Calculated properties

DFT-r2SCAN gives AgCd2GaS4(100) (I-42m) (14.4 Å film) a VBM depth below vacuum of 6.52 eV.

TASK gives ZrSSe(010) (Pnma) (7.7 Å film) a VBM depth below vacuum of 5.78 eV.

optB88-vdW gives the (100) surface of BaI4 (P-1) (23.0 Å film) a VBM depth below vacuum of 5.88 eV.

MVS predicts that a sheet of LiH2N (C2/c) (3 layers) has a VBM depth below vacuum of 4.60 eV.